Calculated properties

Crystal	Symmetry	System	Functional	Remark	Result
Ga2Al≡N• dangling-bond center near the Al2O3/Al0.25Ga0.75N(0001) interface	-	1.1 Å into the Al0.25Ga0.75N from interface 2, the N face, (000-1), of Al0.25Ga0.75N against Al2O3, total charge 0, reaction: N• + H2 → N-H + H	r²SCAN	one path at one site in one model; the start was held apart, and is no minimum; not checked against measurements	relative energy of the initial state (zero: separated neutral dangling bond and H2 gas molecule) 0.79 eV
InGaZnO4	#10	migration of the H interstitial, with its cations ordered, path: the lowest for long-range travel along one line, charge +1	r²SCAN	not checked against measurements	migration energy barrier 0.37 eV
amorphous SiO2 with 4.1 OH per nm²	-	reaction O-H* + O-AlMe2* → (O)2AlMe* + CH4 (later ligand exchange; following O-H* + AlMe3 → O-AlMe2* + CH4; the grafted Al is bonded to one O and one OH of the surface), 1.45 nm² cell	transition-state theory on rev-vdW-DF2//r²SCAN+rVV10	r2SCAN+rVV10 missed its lab check on barriers; a higher saddle may lie on the way; one patch of a glass that a learned potential made	log10 k (k in s⁻¹) at 100 °C 6.1; log10 k (k in s⁻¹) at 200 °C 7.4; log10 k (k in s⁻¹) at 300 °C 8.3; log10 k (k in s⁻¹) at 400 °C 8.9
Al2O3/GaN(0001)	-	Al atom (bonded to 3 O at 1.68 to 1.73 Å; 2.0 Å from the defect's centre; 4.6 Å into the amorphous Al2O3 from the interface at the Ga face (0001) of GaN) at an O vacancy (charge +2; 4.8 Å into the amorphous Al2O3 from the interface at the Ga face (0001) of GaN) in a stack	r²SCAN ΔSCF on HSE06 geometries	atoms' shifts narrowly missed their lab check; one small model of the interface; the glass has partly ordered; includes a wider rearrangement of the stack; the frozen core made Al's shifts 12% off in test molecules; not converged with the cell's size	ΔBE(Al 2p) vs. the interior mean of defect-free amorphous Al2O3 1.54 eV
Ge:N (Fd-3m, [N] = 6.8×10²⁰ cm⁻³, 1.56% of Ge sites)	-	periodic array of neutral dopants, at the undoped r2SCAN lattice, no spin-orbit coupling, conduction band edge taken at L	r²SCAN	not checked against measurements	shift of the valence band maximum on doping, referenced to the host atomic cores -0.074 eV; spectral weight retained by the valence band edge 92 %; N contribution to the valence band maximum 1.9 %
amorphous In-Zn oxide (In:Zn = 1:5)	-	O atom (neighbours Zn at 1.99 Å (which has 4 O), In at 2.05 Å (5 O), In at 2.12 Å (5 O); 3.88 Å from the defect) at an O vacancy holding two H (charge 0; as two H on metals; the missing O was bonded to 1 In and 3 Zn; nearest metals Zn at 2.0 Å, Zn at 2.1 Å, In at 2.4 Å, Zn at 2.6 Å and Zn at 2.6 Å)	HSE06 on r²SCAN geometries	such values missed their lab check; a learned potential made the glass; the sign means little, as η is near 1	NQCC C_Q for ¹⁷O -4.83 MHz; EFG asymmetry parameter η 0.95
surface-hydroxylated m-HfO2(-111) (2.3 OH_t and 2.3 OH_br per nm²)	-	Si atom (in C3H7Cl2Si; bonded to C and 2 Cl, and to O of the surface) of reacted Si(nPr)Cl3 (split into C3H7Cl2Si (on Hf and O) and Cl (on Hf)), coverage 0.76 per nm²	r²SCAN+rVV10	other products may be lower	bond length d(Si-C) 1.84 Å; smallest bonded Si–Cl distance 2.08 Å; largest bonded Si–Cl distance 2.12 Å; Si–O bond length to the surface 1.58 Å; height z (z = 0 at the top heavy atom of the adsorbate-free surface) 1.4 Å
N-substituted 2H-WS2 (P63/mmc, 2.08% of S replaced, N_N = 7.7×10²⁰ cm⁻³)	-	bulk layered crystal, periodic array of neutral dopants, at the undoped r2SCAN+rVV10 lattice, no spin-orbit coupling	r²SCAN on r²SCAN+rVV10 geometries	not checked against measurements	VBM position above E_F in the charged, jellium-compensated undoped cell with the same hole count 0.423 eV
amorphous oxide with a metal composition of In:Ga:Zn = 2:3:1	-	O atom (bonded to 2 Ga and 1 Zn; 3.73 Å from the defect) at interstitial H (charge +1; as a hydroxyl; nearest metals Ga at 2.4 Å, Ga at 2.7 Å, In at 2.7 Å, Zn at 2.8 Å and Ga at 2.9 Å)	r²SCAN	such values missed their lab check; a learned potential made the glass	NQCC C_Q for ¹⁷O 5.01 MHz; EFG asymmetry parameter η 0.54
atomic Cl adsorbed on β-Si3N4(10-10) with 4.5 NH2 and 4.5 NH per nm²	-	coverage 0.76 per nm²	ωB97M-V//r²SCAN+rVV10	not checked against measurements	energy of adsorption, negative when adsorption is favorable -0.82 eV; adsorption energy using one-half the total energy of free Cl2 as the zero 0.43 eV
lone Mo adatom on a suspended 1T-PtSe2 sheet, one layer thick, with a single Pt vacancy	-	where it lands from above, in a periodic sheet of 47 atoms	r²SCAN+rVV10	-	absolute HOMO level on the vacuum scale, atom side -4.94 eV; LUMO energy relative to the vacuum level on the atom's side -4.46 eV
TiC	#225	vacancy-mediated Au diffusion, on C's site, paired with a vacancy of C	r²SCAN	-	Au magnetic moment in the lowest-energy configuration 0.0 Bohr magnetons; defect-induced volume change upon relaxation, lowest-energy state 18.3 Å³; shortest Au-Ti distance in the lowest-energy state 2.43 Å; shortest Au-C distance in the lowest-energy state 3.05 Å
clean Si(111)-2×2 with adatoms	-	band of the symmetric Sn-H stretch of SnH3 bonded to Si (one mode per cell) at the reacting site after the step SnH4(g) → SnH3* + H* (at an adatom and the nearest rest atom (bare Si and bare Si)), 1.5 nm² cell	GGA-PBEsol	not checked against measurements; the product may have lower forms	IR band intensity per simulation cell (electric field along the surface normal) 36 km/mol
surface-bound CH3CHCH2 on (10-11)-oriented hexagonal MoSi2 with silicon termination	-	-	rev-vdW-DF2	this method missed its lab check on binding energies	free energy of adsorption with harmonic vibrational contributions at 200 °C and 10 Pa -0.04 eV; free energy of adsorption with harmonic vibrational contributions at 300 °C and 10 Pa 0.23 eV; free energy of adsorption with harmonic vibrational contributions at 400 °C and 10 Pa 0.51 eV
polar orthorhombic (space group No. 29) ZrO2 with Ce on 12.5% of cation sites, the dopants arranged to fill adjacent cation planes normal to c in turn	-	stress-free, Zr28Ce4O64 cell, uniform polarization reversal through the tetragonal structure	HSE06 on r²SCAN+rVV10 geometries	not checked against measurements	polarisation switching barrier 17.8 meV per formula unit
4H-SiC	-	Rh substituting for Si, in its lowest form at each charge	HSE06	not checked against measurements	defect level E(+1/0) − E_v, hydrostatic strain with ΔV/V₀ = -1.5% 1.588 eV; defect level E(+1/0) − E_v, hydrostatic strain with ΔV/V₀ = +1.5% 1.547 eV; CTL (+1/0) referenced to the valence band edge, -2% in-plane biaxial strain on (001) 1.400 eV; CTL (+1/0) referenced to the valence band edge, +2% in-plane biaxial strain on (001) 1.550 eV; thermodynamic transition level (+1/0) relative to the valence band maximum, uniaxial stress along [100] giving -1% strain, energetically preferred orientation 1.483 eV; thermodynamic transition level (+1/0) relative to the valence band maximum, uniaxial stress along [100] giving +1% strain, energetically preferred orientation 1.546 eV